bare θ-TaN(0001), ending in Ta, ordered monolayer of the phosphonic acid C10H6F17O3P (R-PO(OH)2 → RPO3H* + ½ H2, R = 1H,1H,2H,2H-perfluorodecyl), 3.36 molecules per nm², 1 per cell | rev-vdW-DF2 (remark: not checked against measurements) | work function of the uncoated surface 5.30 eV